[DFT-LDA] MAX-phase Ti2GaN: formation energy = -1.5 eV/atom
[r²SCAN] orthorhombic Bi2I4O13 in No. 19: cohesive energy = 3.06 eV per atom